Crystal & Space group & Method & Result \\
\hline
RuMgScY & P4mm & r²SCAN & yttrium 4d density of states at the Fermi energy per eV per yttrium atom 0.53; scandium 3d density of states at the Fermi energy per eV per scandium atom 0.47; ruthenium 4d density of states at the Fermi energy per eV per ruthenium atom 0.33 \\
GaSiP3 & Pnma & r²SCAN & gallium 4s density of states at the Fermi energy per eV per gallium atom 0.021; gallium 4p density of states at the Fermi energy per eV per gallium atom 0.001; silicon 3p density of states at the Fermi energy per eV per silicon atom 0.004; phosphorus 3p density of states at the Fermi energy per eV per phosphorus atom 0.029 \\
AuLa4 & I4/mmm & r²SCAN & lanthanum 5d density of states at the Fermi energy per eV per lanthanum atom 0.91; lanthanum 4f density of states at the Fermi energy per eV per lanthanum atom 0.11; gold 5d density of states at the Fermi energy per eV per gold atom 0.11 \\
IrNi12Co3 & P4/mmm & r²SCAN & cobalt 3d density of states at the Fermi energy per eV per cobalt atom 1.08; nickel 3d density of states at the Fermi energy per eV per nickel atom 0.97; iridium 5d density of states at the Fermi energy per eV per iridium atom 0.95 \\
V3Fe2Ga2 & R-3m & r²SCAN & vanadium 3d density of states at the Fermi energy per eV per vanadium atom 0.60; iron 3d density of states at the Fermi energy per eV per iron atom 0.69; gallium 4s density of states at the Fermi energy per eV per gallium atom 0.013; gallium 4p density of states at the Fermi energy per eV per gallium atom 0.17 \\
CoFeP & P4/nmm & r²SCAN & iron 3d density of states at the Fermi energy per eV per iron atom 0.59; cobalt 3d density of states at the Fermi energy per eV per cobalt atom 0.36; phosphorus 3p density of states at the Fermi energy per eV per phosphorus atom 0.093 \\
Ag5RuY6 & Cmmm & r²SCAN & yttrium 4d density of states at the Fermi energy per eV per yttrium atom 0.89; ruthenium 4d density of states at the Fermi energy per eV per ruthenium atom 0.53; silver 4d density of states at the Fermi energy per eV per silver atom 0.077 \\
Zn2Sr3Si3 & Cmcm & r²SCAN & strontium 4d density of states at the Fermi energy per eV per strontium atom 0.75; zinc 3d density of states at the Fermi energy per eV per zinc atom 0.008; silicon 3p density of states at the Fermi energy per eV per silicon atom 0.27 \\